Simulation summary

1. CuNb₂O₆ (P1̄): DFT-HSE06 (remark: not the ground state) formation energy -2.29 eV per atom
2. LaYTa₂O₈ (C2): DFT-HSE06 formation energy -3.41 eV per atom
3. Zr₂VSe₆ (R3̄): rev-vdW-DF2 formation energy -1.10 eV per atom
4. BaPtZn₃ (Cmc2₁): MACE-MPA-0 (machine-learned potential) formation energy -0.41 eV per atom
5. InAlS₃ (C2/m), 2D sheet, 1L nanosheet: DFT (LDA) formation energy -0.84 eV per atom
6. Hf3C2O (C2/m): DFT-PBEsol formation energy -1.65 eV per atom
7. LaPrLi₂In₁₀ (I4/mmm): optPBE-vdW (remark: doubtful: it includes the strain energy of another functional's geometry) formation energy -0.32 eV per atom
8. Zr₄GeC₂S (P6̄m2): PET-OMAD-S (machine-learned potential) formation energy -1.21 eV per atom
9. Hf₃Pt₂NiAl₃ (P6̄2m): MACE-MPA-0 (machine-learned potential) formation energy -0.92 eV per atom
10. Ta₃NbIr₅ (Imm2): MACE-MPA-0 (machine-learned potential) formation energy -0.55 eV per atom
11. SrPdSb (P6₃/mmc): DFT-HSE06 (remark: doubtful: it includes the strain energy of another functional's geometry) formation energy -1.05 eV per atom
12. MgScPd₄Ga₂ (R3̄m): optPBE-vdW (remark: doubtful: it includes the strain energy of another functional's geometry) formation energy -0.76 eV per atom
13. UCoSn (P-62m): MACE-MPA-0 (machine-learned potential) formation energy -0.15 eV per atom
14. FrYO₂ (P6₃/mmc): DFT-PBEsol formation energy -2.64 eV per atom
15. CaGe₂O₅ (Pbam): DFT-HSE06 (remark: doubtful: it includes the strain energy of another functional's geometry) formation energy -2.14 eV per atom
16. Cs₂TaI₆ (Fm3̄m): DFT-r2SCAN formation energy -1.26 eV per atom
17. Ru₂Co₅Ni₃ (P3m1): vdW-DF2 (remark: doubtful: it includes the strain energy of another functional's geometry) formation energy 0.21 eV per atom
18. Mo₂CoNi₂Si₄ (P3̄m1): DFT (LDA) (remark: doubtful: it includes the strain energy of another functional's geometry) formation energy -0.24 eV per atom
19. BaH₄O₂Br₂ (C2/c): MACE-MPA-0+D3(BJ) (machine-learned potential) formation energy -1.70 eV per atom [experimental value: formation enthalpy -1365 kJ/mol (monoclinic, 298 K)]
20. SrIn2P2 (R-3m): SOGGA (remark: doubtful: it includes the strain energy of another functional's geometry) formation energy -0.56 eV per atom
21. La₄Ag₂As₄SO (Cm): SevenNet-0 (machine-learned potential) formation energy -1.43 eV per atom
22. Sc3MnS4 (Pm-3m): DFT-r2SCAN formation energy -1.85 eV per atom
23. SrMn₂F₆ (C2/m): r²SCAN+rVV10 (remark: not the ground state; doubtful: it includes the strain energy of another functional's geometry) formation energy -3.33 eV per atom
24. RaBr₄ (P1̄): SCAN+rVV10 (remark: doubtful: it includes the strain energy of another functional's geometry) formation energy -1.70 eV per atom
25. Y₃Co₂Sn₃ (C2/m): MACE-MPA-0 (machine-learned potential) formation energy -0.52 eV per atom
26. Mg₃Be₃NiO₈ (C2/m): DFT-PBEsol formation energy -2.11 eV per atom
27. Ir₂Rh (I4/mmm): SevenNet-0 (machine-learned potential) formation energy 0.00 eV per atom
28. Sr₂AgB₂S₆ (C2/m): DFT-r2SCAN formation energy -1.15 eV per atom
29. SrRhO6I (P312): r²SCAN+rVV10 formation energy -1.40 eV per atom
30. BaRhCu₂ (R3m): DFT-r2SCAN formation energy -0.12 eV per atom
31. ordered Ta₁.₅Nb₁.₅B₄ (P1̄): DFT-PBEsol formation energy -0.84 eV per atom
32. Fe₂Ru₃Co₄Ni (Pm): BLYP (remark: doubtful: it includes the strain energy of another functional's geometry) formation energy 0.22 eV per atom